Computed values

compound & system & method & remark & min. Pd-Pd bond distance [Å] & longest Pd–Pd bond length [Å] & shortest Pd–Si_ads bond distance [Å] & maximum Pd–Si bond distance to the adsorbate [Å] \\
\hline
bare (111)-oriented palladium surface & surface Pd atom (bonded to 9 Pd, and to 2 Si of the adsorbate; 0.1 Å above the adsorbate-free surface's top heavy atom) beside reacted Si2H6 (split into 2 × SiH (on Pd) and 4 × H (on Pd)), coverage 0.95 per nm² & r2SCAN+rVV10 & other products may be lower & 2.73 & 2.86 & 2.28 & 2.29 \\